DFT results

| Compound | Space group | System | Method | Remark | Result |
|---|---|---|---|---|---|
| Mn3Pd9Ga3Al | P4/mmm | - | DFT (r2SCAN) | the magnetic order is undecided | net magnetic moment μ 0.84 μB/atom |
| ZrGe2 | Cmcm, no. 63 | phosphorus in an interstitial position (P_i) | DFT (r2SCAN) | - | volume occupied by a single inserted P atom 29.8 Å3; net cell magnetic moment change ΔM for one added P atom 0.00 μB |
| T′-CuLa2O4(103) surface | - | - | DFT (r2SCAN) | - | ionization potential (IP) 5.16 eV |
| Zn7RhO16 | P-1, no. 2 | - | DFT (r2SCAN) | the magnetic order is undecided | net magnetic moment μ 0.04 μB/atom |
| Tm2CaSe4(011) surface | P2/m, no. 10 | - | DFT (r2SCAN) | - | E_surf 0.61 J m⁻² |
| Cr3Ir7 | Amm2 | (051) surface | DFT (r2SCAN) | - | E_surf 2.72 J m⁻² |
| TlSm2Te | Cmcm, no. 63 | neutral missing thallium atom (V_Tl), thallium chemical potential at its upper limit | r2SCAN+rVV10 | - | E_form 2.32 eV |
| hexagonal MnNiGa | P63/mmc | (10-13) surface | DFT (r2SCAN) | - | work function φ 4.27 eV |